DFT results

Calculations on the V_Ga[0] defect (site 1 of 4) in Ga2AlN3 in Cm, no. 8 (24-atom cell, μ_i = μ_i(pure element)) with PBEsol yield a formation energy of 7.55 eV. Calculations on the Ru_Ni defect in LiNiGa2 in Fm-3m, no. 225 (substituted fraction x = 1/8) with PBEsol yield a substitution energy of 0.18 eV. With AM05, we obtain for the V_As[0] defect (site 2 of 2) in ordered AlP0.6As0.4 in Cm, no. 8 (30-atom cell, μ_i = μ_i(pure element)) (remark: doubtful: it includes the strain energy of another functional's geometry) a formation energy of 3.58 eV. Calculations on the Si_Pt[0] defect in orthorhombic PtSi (32-atom simulation cell) with PBEsol yield a DOS near E_F (about ±0.4 eV) of 0.285 states/eV per atom. With PBEsol, we obtain for MnAs2O6 in P-31m, no. 162 a highest spin magnetic moment among all atomic sites of 4.175 μ_B. With rVV10, we obtain for a 2D slab of PbSnS2 in Amm2, no. 38 (3L) (remark: doubtful) a CBM depth below vacuum of 2.90 eV. Calculations on rock-salt SnSe in Fm-3m with PBE yield a formation energy per atom of -0.44 eV per atom. In the lab, SnSe (Pnma) shows a formation enthalpy of -94.1 kJ/mol (298 K). Calculations on a Ga2Al2P3As(010) slab in Cm, no. 8 (5.9 Å thick) with RPBE yield a CBM depth below vacuum of 4.41 eV. Calculations on LaLuO3 in P2_1/m, no. 11 with PBE yield an electron effective mass m* of 1.48 m_0. With LDA, we obtain for HfGe2TiO8 in I-4, no. 82 a formation energy per atom of -2.83 eV per atom. Calculations on a sheet of InSb3Se4S2 with PBE yield a calculated band gap of 0.65 eV. Calculations on an OsRuAs4(110) slab in P2/m, no. 10 (5.3 Å thick) with PBE yield a CBM depth below vacuum of 4.33 eV.